DFT results

crystal, case, method, remark, magnetic moment of the Mo impurity [μ_B]
fcc Cu Σ11 (113)[1-10] symmetric tilt GB with Mo at the boundary, "substitutional at Cu site, 4.72 solute atoms/nm²", LDA, the functionals differ on the solute's moment, 0.00